Computed values

Ta1 Ti5 in No. 189 by DFT-r2SCAN → average DOS within approximately ±0.2 eV of the Fermi level 1.320 states/eV per atom
(101) Sn1 V2 surface in No. 139, d_slab = 9.1 Å by DFT (LDA) (remark: doubtful: it includes the strain energy of another functional's geometry) → surface energy per unit area 2.55 J/m^2
Ag2In2Se3Te in C2, P substituting for Te, 1 in 4 by PET-OMat-S (machine-learned potential) → energy of substitution 0.93 eV
Ca2 Co1 Ge4 Ru3 in No. 115 by DFT-r2SCAN → average DOS within approximately ±0.4 eV of the Fermi level 0.534 states/eV per atom
Cd1 Cu1 Gd1 in No. 189 by DFT-PBEsol → cell parameter a 7.375 angstrom, c-axis length 3.900 angstrom, volumetric mass density 9.037 g/cm3, mean nearest-neighbour (NN) spacing 2.803 angstrom, shortest interatomic contact 2.679 angstrom
In4AlPSb4 in Imm2, (010) surface, 11.2 Å film by r²SCAN+SOC → ionisation energy 4.67 eV
NiTa2O6 in P42/mnm, Cr substituting for Ni, 12.5% Cr by DFT-r2SCAN → cell parameter a 4.724 angstrom, c-axis length 9.087 angstrom, avg. dopant–NN distance (6 neighbors) 2.009 angstrom, per-atom volume change ΔV/V0 -0.107 %
(001) O6 Ta2 Zn1 surface in No. 136, d_slab = 18.3 Å by DFT-r2SCAN → ionisation energy 7.52 eV
Ag2 Al2 Y1 in No. 69 by DFT-r2SCAN → V/N 20.0 Å³/atom
Au1 In4 Pd5 in No. 123, neutral Pd-site vacancy (VPd) (next to 4 Au, 4 In and 6 Pd), 40-atom cell, chemical potentials of the pure elements by r²SCAN+D3(BJ)+SOC (remark: doubtful: it includes the strain energy of another functional's geometry) → E_f 1.12 eV
(001) Ag4 O4 Si1 surface in No. 86, d_slab = 4.6 Å by HSE12s → ionisation energy 6.70 eV
Nb1 Pt1, thin (100)-oriented layer, about 9 Å thick, with titanium in place of the outermost niobium by DFT-PBEsol → work function φ 4.44 eV
(100) Ag1 Au2 Cu1 Sn2 surface in No. 71, d_slab = 7.9 Å by PET-OMat-S (machine-learned potential) → surface energy per unit area 0.67 J/m^2
ordered Mg0.2Zn0.8O in No. 160 by PBEsol+D3(BJ) (remark: doubtful: it includes the strain energy of another functional's geometry) → formation energy per atom -1.70 eV per atom
ordered Cd0.2Zn0.8Te in No. 82 by DFT-r2SCAN → cell parameter a 9.797 angstrom, c-axis length 6.206 angstrom
Be2 S1 Te3 Zn2 in No. 115, Cu at the Be position (CuBe), sublattice concentration 1/8 by DFT-r2SCAN → calculated width of the largest electronic gap close to EF 1.691 eV, calculated energy gap between occupied and unoccupied states 0.000 eV